DFT results

CdZnS2 (P-4m2), temperature: 300, mass of: Zn, mass: 9.0 by Boltzmann equation in r²SCAN, with Zn's mass set to 9 -> directionally averaged κL at 300 K from the r2SCAN phonon BTE with one element's mass altered 12.85 W/mK, lattice thermal conductivity along the most conductive direction at 300 K (BTE, r2SCAN, atomic mass of one element changed) 13.91 W/mK, lowest directional κL at 300 K (r2SCAN, phonon BTE, mass of one element altered) 10.73 W/mK, κ_lat anisotropy ratio (max/min) at 300 K from the r2SCAN phonon BTE with mass substitution on a single element 1.30, κ_lat (avg., isotopically pure, 300 K, r2SCAN-BTE, mass of one element modified) 13.28 W/mK, mean relative phonon linewidth at 300 K (BTE, r2SCAN, one element's mass changed) 1.37 %
CuInTeS (I212121) by HSE06+D3 -> formation energy per atom -0.43 eV atom⁻¹
hexagonal Ca3(BO3)P (No. 194) by r²SCAN+rVV10 -> total magnetic moment per atom 0.00 μB per atom
Ba2Ni3N2 (Aea2) by r2SCAN (remark: the magnetic order is undecided) -> max. atomic moment 0.38 Bohr magnetons, magnetic polarization J 0.10 T, abs((N_↑ − N_↓)/(N_↑ + N_↓)) at EF 5 %, energy change from FM to the most stable non-FM ordering 0.0 meV per magnetic atom
triclinic In3AsS6 (No. 2), (02-1) slab by r²SCAN+rVV10 -> surface energy 0.44 J/m^2
orthorhombic Sc4MgIn3 (No. 51) by r2SCAN -> max. atomic moment 0.28 Bohr magnetons, magnetic polarization J 0.00 T, abs((N_↑ − N_↓)/(N_↑ + N_↓)) at EF 0.00 %, energy change from FM to the most stable non-FM ordering -7 meV per magnetic atom
monoclinic Fe8Ga2Si (No. 12), (010) slab by r2SCAN -> work function Φ 4.69 eV
HfVMo (Imma) by G0W0 from r²SCAN -> G0W0 quasiparticle lifetime of electrons 2 eV above the Fermi level 7.3 fs, electron inelastic mean free path λ at 2 eV in the G0W0 approximation 1.77 nm, electron inelastic mean free path λ at 5 eV in the G0W0 approximation 0.5 nm, τh at 2 eV (G₀W₀) 3.2 fs, hot-hole inelastic mean free path λh at 2 eV from one-shot GW 0.7 nm
4Hc-tantalum diselenide (No. 186) by vdW-DF3-opt2 -> total magnetic moment per atom 0.00 μB per atom
tetragonal ordered BeSn0.5Ge0.5P2 (No. 82) by r2SCAN -> formation energy per atom -0.31 eV atom⁻¹
orthorhombic NaMgVO4 (No. 63) by r²SCAN+U -> compression modulus 96 GPa
tetragonal Fe8Ni (No. 139) by r²SCAN, with independent particles -> film k at 193 nm 1.63, thin-film refractive index (n) at λ = 193 nm 0.88, thickness for OD 3 at 193 nm 70 nm
mullite-type Bi2Al4O9 by r²SCAN0 -> static εr 11.9
clinopyroxene-type lithium metavanadate by r²SCAN+U -> total magnetic moment per atom 0.00 μB per atom
tetragonal GeS2 (germanium disulfide) (No. 137) by a thermal average over PBEsol's bands (fitted to HSE06's) -> HSE06 hole conductivity mass m*_cond 1.074 m0
rhombohedral In3Te2 (No. 166) by G0W0 from r²SCAN -> quasiparticle band narrowing at the Fermi energy (G₀W₀ on top of r²SCAN) -2 %, G0W0 occupied bandwidth (r2SCAN starting point) 7.54 eV, G0W0 quasiparticle weight at the Fermi level (r2SCAN starting point) 0.693
tetragonal Ag8Se (No. 139), (301) slab by r²SCAN+rVV10 -> surface energy 0.99 J/m^2
tetragonal ordered BaZr0.75Ti0.25O3 (No. 123) by HSE06 -> density 6.20 g/cm3, energy relative to competing phases 13 meV per atom
tetragonal BiU2ON (No. 119) by r²SCAN, from the optical spectrum -> Drude plasma energy ħω_p 0.84 eV
orthorhombic Ba3Al2Sb4 (No. 62) by HSEsol -> total magnetic moment per atom 0.00 μB per atom
rhombohedral InGeTe3 (No. 148), (0001) slab by r2SCAN -> E_vac − E_VBM 5.56 eV
orthorhombic InAsSe3 (No. 36) by r²SCAN+rVV10 -> density 5.74 g/cm3, energy relative to competing phases 4 meV per atom, cohesion energy 3.16 eV atom⁻¹
orthorhombic YIrSi (No. 62), (201) slab by r2SCAN -> surface energy 1.60 J/m^2
AgCd2GaSe2S2 (Cm) by Boltzmann equation in r²SCAN+rVV10 -> off-diagonal fraction κOD/κL at 300 K (BTE, r2SCAN) 10.49 %, highest-to-lowest directional ratio of lattice thermal conductivity κl at 300 K obtained by solving the BTE with r2SCAN force constants 1.53, lattice contribution to the thermal conductivity along the least conducting axis at 300 K, calculated by solving the BTE with the r²SCAN functional 0.78 W/mK, mean ratio of phonon line width to phonon frequency at 300 K (DFT-BTE, r2SCAN) 4.25 %, average lattice thermal conductivity at 300 K from the Boltzmann transport equation with r2SCAN 0.97 W/mK